Simulation summary

| crystal | case | functional | remark | result |
|---|---|---|---|---|
| ALD surface step NH3* + O* → NH2* + OH* on Ru(0001) with 11.8 nm⁻² of preadsorbed O | slab area 1.02 × 10⁻¹⁴ cm² per cell | harmonic transition-state theory on optB88-vdW//rev-vdW-DF2 | the same calculation in rev-vdW-DF2 missed its lab check on clean surfaces' barriers | log10 of the forward rate coefficient in s⁻¹ per surface site at 200 °C, for unit coverages of the reactants -6.4; log10 of the forward rate coefficient in s⁻¹ per surface site at 300 °C, for unit coverages of the reactants -3.1; log10 of the forward rate coefficient in s⁻¹ per surface site at 400 °C, for unit coverages of the reactants -0.7; log₁₀(k_−1/s⁻¹), reverse step, per site with θ = 1 for each reacting adsorbate, T = 300 °C 5.2 |
| *(CH3)3CNH → *(CH3)3CN + *H over Mo(110) | - | harmonic transition-state theory on rev-vdW-DF2 | this method missed its lab check on barriers | log10(kf/s⁻¹) at 200 °C 11.5; log10(kf/s⁻¹) at 300 °C 11.9; log10(kf/s⁻¹) at 400 °C 12.1; log₁₀(k_−1/s⁻¹), reverse step, per site with θ = 1 for each reacting adsorbate, T = 300 °C 0.7 |